Calculated properties

When interstitial H near the interface of HfO2 on GaAs(110) (1.7 Å into the amorphous HfO2 from interface 2, the lower (110) face of GaAs against HfO2, bonded to 1 O at charge +1, bonded to 1 Ga + 1 Hf at charge -1) is calculated with HISS (remark: one site in one model; one charge is only metastable; the H stays a proton, with its electrons on the stack's own atoms; the same calculation in HSE06 missed its lab check), the (+1/0) charge transition level above the VBM of GaAs is 1.75 eV.